transition-state theory on RPBE//r2SCAN+rVV10 gives the reaction H(g) + Cl* → HCl(g) (abstraction by a radical) at a surface Si atom on chlorine-covered silicon (001)-2×1 surface with its in-plane lattice parameter changed by +1.5% (in-plane supercell area 2.44 nm²) (remark: r2SCAN+rVV10 missed its lab check on barriers) a log10 r (r in s⁻¹ per free site), from the gas phase at 1 Torr and 400 °C of 4.0, a log10 r (r in s⁻¹ per free site), from the gas phase at 1 Torr and 600 °C of 4.5, a log10 r (r in s⁻¹ per free site), from the gas phase at 1 Torr and 800 °C of 4.8 and a log10 r (r in s⁻¹ per free site), from the gas phase at 1 Torr and 1000 °C of 5.1.

transition-state theory on HSE06-D3(BJ)//r2SCAN+rVV10 predicts that the reaction O-GaEt2* + NH3 → O-GaEt(NH2)* + C2H6 (co-reactant's ligand exchange; following O-H* + GaEt3 → O-GaEt2* + C2H6; the grafted Ga is bonded to one O and one OH of the surface) on SiO2(101) surface (α-cristobalite) bearing 4.9 OH/nm² as single silanols (in-plane supercell area 1.63 nm²) (remark: r2SCAN+rVV10 missed its lab check on barriers) has a log10 r (r in s⁻¹ per free site), from the gas phase at 1 Torr and 200 °C of -0.7, a log10 r (r in s⁻¹ per free site), from the gas phase at 1 Torr and 300 °C of -0.3, a log10 r (r in s⁻¹ per free site), from the gas phase at 1 Torr and 400 °C of 0.1, a log10 of the rate constant in s⁻¹ from the adsorbed state at 100 °C of -3.7, a log10 of the rate constant in s⁻¹ from the adsorbed state at 200 °C of -0.4 and a log10 of the rate constant in s⁻¹ from the adsorbed state at 300 °C of 1.7.